Computed values

crystal & case & method & remark & result \\
\hline
O vacancy near the interface of SiO$_{2}$ on the ±c polar faces of 4H-SiC & a-SiO$_{2}$/4H-SiC(000$\bar{1}$) C-face, interface 2, 1.7 Å into the a-SiO$_{2}$, site bonded to 2 Si & HSE06 & one site in one model & net spin moment (charge state +2) 0.00 μB; shortest distance across the vacancy, Si-Si (charge state +2) 4.00 Å \\
C interstitial impurity inside a free-standing octahedral (1T) PtSe$_{2}$ monolayer & - & HSE06 & the same atoms are lower as another defect; such sites, shapes and spins missed their lab check & net spin moment (charge -1) 1 μB; distance from the C atom to its nearest neighbour, Se (charge -1) 1.89 Å; Bader charge of the C atom (charge -1) -0.53 e \\